Simulation summary

With HSE06, we obtain for interstitial O in loosely packed, low-density amorphous InGaZnO$_{4}$ (5.53 g/cm³) (at a site where it rests at charge 0 as a peroxide ion, with O bonded to Ga at 1.94 Å, In at 2.19 Å, and O bonded to Ga at 2.02 Å, In at 2.14 Å) (remark: a learned potential made the glass; not checked against measurements, and a related check on crystals missed; one site in one model) an ε(0/2−) − E$_{v}$ of 1.28 eV.
Calculations on an extra Zn atom in amorphous ZrSiO4 (charge 0, mean over cells' lowest sites) with r2SCAN (remark: this method missed its lab check; a learned potential made the glass) yield a nearest-neighbor distance of Zn of 1.96 angstrom.
Calculations on the recoil ejection of O from the surface of initially clean Ge(100)-p(2×2) (asymmetric dimers) with 1.6 O/nm² added (kick along the outward normal to the O atom, which has 2 O-Ge bonds to the surface and lies 0.10 Å below the highest atom, 1.28 nm² cell at 0 K) with r²SCAN molecular dynamics (remark: this method missed its lab check on differences between elements' cohesive energies; from the kinematics of one elastic head-on hit from behind, so not a sputtering threshold) yield a He ion energy required to give the threshold recoil in a head-on elastic collision of 10.9 eV, a Ne ion energy required to give the threshold recoil in a head-on elastic collision of 7.06 eV, an Ar ion energy required to give the threshold recoil in a head-on elastic collision of 8.52 eV, a Kr ion energy required to give the threshold recoil in a head-on elastic collision of 12.9 eV, a Xe ion energy required to give the threshold recoil in a head-on elastic collision of 18.0 eV and a minimum electron kinetic energy needed to reach the recoil threshold of 48.5 keV.
Calculations on interstitial Zn near the interface of amorphous SiO2 on amorphous InGaZnO4 (model 2) (6.6 Å into the amorphous InGaZnO4 from interface 2, bonded to 4 O at charge +2) with r2SCAN (remark: one site in one model; shallow levels aren't counted; includes a wider rearrangement of the stack; the defect moves or rebonds away from this site) yield a stable defect charge from VBM to CBM of amorphous InGaZnO$_{4}$ of 2 e.